Calculated properties

Formula & System & Functional & Remark & Result \\
\hline
cyclo[C(O)CHCHCHCHCHCHCH]* → cyclo[C(O)CCHCHCHCHCHCH]* + H* on Cu(111) & - & optB88-vdW//rev-vdW-DF2 & not checked against measurements & reaction energy (each species adsorbed separately) 0.81 eV \\
transformation of surface-bound Ti(NH₃)I₃ into surface-bound Ti(NH₂)(HI)I₂ on the nitrogen/titanium-terminated (100) face of TiN & - & RPBE//rev-vdW-DF2 & this method puts whole depositions too far uphill; a bond is so stretched that an adsorbate may be little more than its pieces & reaction energy (each species adsorbed separately) 1.28 eV \\
Si0.5Ge0.5(100)-(2×1), with one F on each dimer atom & etch step (*Ge)2GeF2 + H(g) → (*Ge)GeHF2 + *Ge• (H• breaking the Ge-Ge back bond; once the site has reacted with 1 F2), 1.22 nm² cell & RPBE//r²SCAN+rVV10 & not checked against measurements; its electronic state is in doubt; one random arrangement of the alloy & reaction energy (from the separated reactants to the product) -1.33 eV \\
the reaction SiF2CH3* → SiFCH3* + F* on Si-terminated C49-TiSi2(021) (axes a < c < b) & - & r²SCAN+rVV10//rev-vdW-DF2 & not checked against measurements & reaction energy (each species adsorbed separately) 0.09 eV \\